Calculated properties

K2NaLaF6 [I4/m], +1.5% biaxial strain in the (001) plane by SevenNet-l3i5 (machine-learned potential) => total energy per atom referenced to zero strain 1.124 meV per atom, mean in-plane stress σ_∥ (positive = tensile) 0.625 GPa